{"compound": "CrB-type vanadium monoboride", "space_group": "Cmcm", "method": "DFT-PBEsol", "EPC constant λ": 0.183, "electron mean free path (EMFP) at 300 K [nm]": 15.37}
{"compound": "Ga2CuAuTe2Se2", "space_group": "C2", "method": "SOGGA", "transverse sound velocity v_t of the polycrystalline aggregate [km/s]": 1.781, "Debye characteristic temperature from elastic data [K]": 203.7}
{"compound": "Cl", "space_group": "Fmmm", "system": "at 2 GPa", "method": "r2SCAN+D3(BJ)", "remark": "doubtful", "calculated density [g/cm³]": 2.361, "measured": "Cl2 (orthorhombic, Cmce) at ambient pressure: density 2030 kg/m³, or 2.03 g/cm³"}
{"compound": "AgKPo", "space_group": "P4/nmm", "method": "PET-MAD-S 1.6 (machine-learned potential)", "remark": "without LO-TO splitting", "highest Γ-point phonon frequency [cm^-1]": 119}
{"compound": "MgMn2Se2Te", "space_group": "Imm2", "method": "PET-OMat-S (machine-learned potential)", "remark": "not the ground state", "mean atomic volume [Å3/atom]": 28.3}
{"compound": "AlHg2CuSe4", "space_group": "I-4", "method": "SevenNet-l3i5 (machine-learned potential)", "C44 [GPa]": 23.46, "Poisson's ratio (Voigt–Reuss–Hill average)": 0.349, "polycrystalline longitudinal elastic wave velocity v_l [km/s]": 3.367, "transverse sound velocity v_t of the polycrystalline aggregate [km/s]": 1.620, "Debye characteristic temperature from elastic data [K]": 182.4}
{"compound": "WNb2O8", "space_group": "Cm", "method": "LAK", "remark": "doubtful: it includes the strain energy of another functional's geometry", "formation energy [eV per atom]": -2.80}
{"compound": "Zn3BeSe4", "space_group": "I-42m", "method": "DFT-r2SCAN", "lowest optical-branch frequency at the BZ center (negative for an imaginary mode) [cm^-1]": 80.73, "mean phonon thermal conductivity κ_ph at a temperature of 300 K [W/mK]": 15.11, "κ_L (⊥ c, 300 K) [W/mK]": 15.57, "lattice contribution to the c-axis thermal conductivity at 300 K [W/mK]": 14.20, "Tr(κ_L)/3 at 300 K with zero isotopic mass variance [W/mK]": 16.19}
{"compound": "CsMgAgS2", "space_group": "Cmme", "method": "DFT-PBEsol", "static relative permittivity": 9.9}
{"compound": "Al5InAs6", "space_group": "P-31m", "system": "-2% uniaxial strain along [1-100]", "method": "DFT-r2SCAN", "unit-cell parameter a [angstrom]": 6.504, "cell length c [angstrom]": 6.090, "calculated density [g/cm³]": 5.130, "mean NN distance [angstrom]": 2.623, "shortest Al–neighbor distance in the first coordination shell [angstrom]": 2.593, "longest Al bond length in the first coordination shell [angstrom]": 2.718}
{"compound": "Cd5PbS4Se2", "space_group": "P3m1", "method": "DFT-r2SCAN", "reciprocal of the direction-averaged inverse hole effective mass [m_e]": 0.489}
{"compound": "Be3ZnS2Se2", "space_group": "R3m", "method": "DFT-HSE06", "calculated band-gap energy [eV]": 2.73}
{"compound": "GaCuLa", "space_group": "C2/m", "method": "r2SCAN+rVV10", "formation energy [eV per atom]": -0.48}
{"compound": "BiInO2", "space_group": "P63/mmc", "system": "(11-20)-plane biaxial strain: -1.2%", "method": "DFT-r2SCAN", "unit-cell parameter a [angstrom]": 3.334, "cell length c [angstrom]": 13.65, "calculated density [g/cm³]": 8.880, "mean NN distance [angstrom]": 2.231, "shortest In–neighbor distance in the first coordination shell [angstrom]": 2.189, "longest In bond length in the first coordination shell [angstrom]": 2.216}
{"compound": "AlZn2Sc", "space_group": "P4/mmm", "method": "DFT-PBEsol", "calculated band-gap energy [eV]": 0.00}
{"compound": "ordered In0.5Ga0.5S", "space_group": "R3m", "system": "[0001] axis strained uniaxially by -1%", "method": "r2SCAN+D3(BJ)", "mean atomic volume [Å3/atom]": 23.7}